DFT results

According to PBEsol, amorphous Co50Mo50 (melt-quenched, begun with parallel moments) (remark: a learned potential made the glass) has a typical Co–Co nearest-neighbor distance of 2.35 angstrom, a typical separation between each Co atom and its closest Mo atom of 2.41 angstrom and a typical Mo–Mo nearest-neighbor distance of 2.58 angstrom.